Simulation summary

When GeSbTe2I in P-3m1 is calculated with r2SCAN+D4, the net magnetic moment μ is 0.00 μ_B/atom.
We ran r²SCAN on Li3Fe2O5 in Immm and found that its net magnetic moment μ is 0.00 μ_B/atom.